| formula | symmetry | case | theory | remark | result |
|---|---|---|---|---|---|
| diffusion of the Co vacancy along the coincidence interface of B20 CoSi(001) with Ti-terminated TiN(111) | - | surface cell ratio 6:15, misorientation 0°, ε1 = 1.5% and ε2 = -2.4% in TiN | DFT-r2SCAN | this method missed its lab check; an idealized interface; the host has moments that may be an artifact; not relaxed in its magnetic state; the interface was relaxed in a higher electronic state | E$_{seg}$ relative to the same defect in bulk CoSi (negative = bound) -0.26 eV |
| Σ9 CSL boundary in fcc Cu (asymmetric tilt, (5 5 11)/(1 1 13) planes, [1-10] axis) | - | - | PBEsol + Landauer transport | the same calculation in r2SCAN missed its lab check; may depend on the cell's size | RA product 0.124 fΩ m²; mean electron reflection probability for incidence from the (5 5 11) grain 12.8 %; mean electron reflection probability for incidence from the (1 1 13) grain 11.6 %; Landauer conductance per unit cross-sectional area 0.9875 ×10¹⁵ S/m² |
| rhombohedral BaTiO3 | R3m | Ge on Ba's site | DFT-HSE06 | - | shortest Ge–O bond length, q = +2 1.81 Å; magnitude of the Ge displacement from its lattice site for defect charge +2 1.14 Å; shortest Ge–O bond length, q = 0 2.00 Å; magnitude of the Ge displacement from its lattice site for defect charge 0 0.79 Å |
| Au at the Cu(111)/TiN(111) coincidence interface with N-terminated TiN | - | solute coverage 1 atom per 0.66 nm², 4:3 coincidence cell, 30° rotation, TiN strained -2.4% and -2.4% | DFT-r2SCAN | not checked against measurements; an idealized interface, with no sites tried inside the TiN | ΔE$_{seg}$^s, bulk Cu substitutional site → Cu fracture surface (negative if segregation is favored) -0.63 eV |